First-principles data

Compound & Space group & System & Method & Remark & Result & observed \\
\hline
h-BN-type magnesium monoxide & - & - & HSE06@PBE & - & calculated bandgap 5.01 eV & MgO (rocksalt, Fm-3m): band gap = 7.77 eV (300 K) \\
rhombohedral lithium strontium iridium oxide LiSr$_{3}$IrO$_{6}$ & R-3c & +1% biaxial strain in the (0001) plane, other dimensions held & DFT-PBEsol & - & calculated bandgap 0.00 eV & - \\
alpha-magnesium dihydride & P4$_{2}$/mnm & - & PBE+D4 & - & harmonic average of the effective mass of holes over crystal directions 0.982 m_0 & - \\
rock-salt zirconium(III) nitride & - & - & DFT-PBE & without LO-TO splitting & highest phonon wavenumber at q = 0 (without LO–TO splitting) 480 cm⁻¹ & - \\
YInB2N4 & Cm & - & DFT-PBE & doubtful & static dielectric constant κ 12.8 & - \\
SnGe3Te4 & Cmmm & - & DFT-PBE & - & volume per atom 28.5 A^3/atom & - \\
tetragonal intermetallic Ti$_{3}$Pd$_{5}$ & P4/mmm & - & r2SCAN+rVV10 & doubtful: it includes the strain energy of another functional's geometry & ΔH$_{f}$ -0.64 eV/atom & - \\
tetragonal ordered Zr$_{0.5}$Ti$_{0.5}$N & P4/mmm & -2.4% biaxial strain in the (001) plane, other dimensions held & PET-OMAD-S (machine-learned potential) & - & strain energy 28.15 meV per atom; average in-plane normal stress (+ tensile, − compressive) -18.76 GPa & - \\
Si4C3Ge & P3m1 & - & vdW-DF-cx & - & ΔH$_{f}$ 0.05 eV/atom & - \\
cubic intermetallic CdAg & Pm-3m & on the lattice of MgAg & r2SCAN+rVV10 & - & C$_{44}$ 68.40 GPa; isotropic Poisson ratio (VRH) 0.395 & - \\
ScGa2Al2N5 & R3m & at 2.5 GPa & SCAN & - & harmonic average of the effective mass of holes over crystal directions 0.674 m_0 & - \\
monoclinic gallium aluminum nitride Ga$_{6}$AlN$_{7}$ & C2/m & +0.5% biaxial strain in the (100) plane & DFT-r2SCAN & doubtful & harmonic average of the effective mass of holes over crystal directions 0.805 m_0 & - \\